Simulation summary

1. Y7Co2Te2 (Imm2), sulfur on the tellurium site (8-fold site), 1 in 6: r2SCAN substitution energy -0.73 eV
2. Ag2HgSnTe4 (I-42m), indium on the mercury site, 1 in 4: r2SCAN+D3(BJ)-ATM (remark: doubtful) substitution energy -0.58 eV